First-principles data

DFT (PBEsol) run on CoPt3Se8 [R-3m] finished: calculated band gap = 0.00 eV
HSE06 hybrid DFT run on FeIr2 [C2/m], (100) surface, 4.7 Å film (remark: not the ground state; doubtful: it includes the strain energy of another functional's geometry) finished: E_surf = 2.88 J m-2